DFT results

At the HSE06, on LAK's cells level, Cs₂Zn₃SiP₄ (C222) shows a HSE06 hydrostatic gap deformation potential ∂Eg/∂ln V of -1.29 eV and a pressure coefficient of the HSE06 band gap of 33.8 meV per GPa.